{"compound": "orthorhombic SiS2(100) with an α-Ti3SiC2(0001) overlayer", "method": "r2SCAN+rVV10 with HSE06 band edges", "remark": "this method failed a lab check: a barrier's change between two metals on one substrate", "φ_Bn [eV]": 1.78, "φ_Bp [eV]": 2.09}
{"compound": "rhombohedral RbPrSe2(10-14) with a fcc Th(111) overlayer", "method": "r2SCAN+rVV10 with HSE06 band edges", "remark": "this method failed a lab check: a barrier's change between two metals on one substrate; 4f levels left out", "φ_Bn [eV]": 0.295, "φ_Bp [eV]": 2.22}